When the (100) surface of LaAlO3 (space group I4/mcm) (10.8 Å film) is calculated with PBE+D3(BJ), the EA is 2.38 eV.